Compound	Space group	Functional	Bulk modulus B$_0$ [GPa]
Ag$_2$CdCl$_6$Ge	R3	MACE-MPA-0 (machine-learned potential)	37
CaGa$_2$Ru	P4/mmm	PET-OMAD-S (machine-learned potential)	90
Ga3In2P4Sb	Cm	SevenNet-0 (machine-learned potential)	56
TiIr7	Fm-3m	SevenNet-l3i5 (machine-learned potential)	345
Co4As2P2SeS3	P1	DFT-PBEsol	164
ordered FeRh$_3$Al$_{1.5}$Ga$_{0.5}$	I4mm	DFT-PBEsol	216
BeCd$_2$MgS$_2$Se$_2$	Pm	DFT-PBEsol	59
BiLaRb$_2$S$_4$	P2/m	DFT-PBEsol	41
Mg$_3$Pd$_4$Y	P4/mmm	DFT-PBEsol	101
HfV5	Cmmm	PET-OMat-S (machine-learned potential)	142
Ag$_3$CdPt$_6$	Pm	DFT (r2SCAN)	194
Mo$_2$Ti$_2$Zr	R$\bar{3}$m	EAM (force field)	150